Simulation summary

Calculations on interstitial O in titanium arsenide (TiAs) (space group P6_3/mmc) with r²SCAN yield a binding energy E_b of one inserted O atom of 1.10 eV, an effective volume of one added oxygen atom of 9.6 Å^3 and a difference in total cell magnetic moment (with minus without one interstitial O atom) of 0.00 μ_B.
Calculations on interstitial O in Y5Si3 (space group P63/mcm) with r²SCAN yield a binding energy E_b of one inserted O atom of 6.23 eV, an effective volume of one added oxygen atom of -7.8 Å^3 and a difference in total cell magnetic moment (with minus without one interstitial O atom) of 0.00 μ_B.
Calculations on an O self-interstitial in Ba2HoCu2CoO7 (space group Pmmm) with r2SCAN+U (remark: 4f moments left out) yield a binding energy E_b of one inserted O atom of 1.45 eV, an effective volume of one added oxygen atom of 8.4 Å^3, a difference in total cell magnetic moment (with minus without one interstitial O atom) of 0.00 μ_B and a magnitude of the volume change on inserting one O atom of 8.35 Å^3.
With r²SCAN, we obtain for interstitial O in iridium germanide (IrGe) (space group Pnma) (remark: with a doubt in its output) a binding energy E_b of one inserted O atom of -0.36 eV.
With revTPSS, we obtain for interstitial O in scandium hafnium nitride (ScHf6N8) (space group Fm-3m) a binding energy E_b of one inserted O atom of -0.52 eV, an effective volume of one added oxygen atom of 10.2 Å^3 and a difference in total cell magnetic moment (with minus without one interstitial O atom) of 0.00 μ_B.
Calculations on interstitial O in ordered Mg0.25Hg0.25Zn0.5Se (space group I-42m) with r2SCAN+rVV10 yield a binding energy E_b of one inserted O atom of 0.51 eV, an effective volume of one added oxygen atom of 7.6 Å^3 and a difference in total cell magnetic moment (with minus without one interstitial O atom) of 0.00 μ_B.
Calculations on interstitial O in Sc-Hf-Sn compound ScHf2Sn (space group Cmcm) with r²SCAN yield a binding energy E_b of one inserted O atom of 5.66 eV, an effective volume of one added oxygen atom of -0.5 Å^3 and a difference in total cell magnetic moment (with minus without one interstitial O atom) of 0.00 μ_B.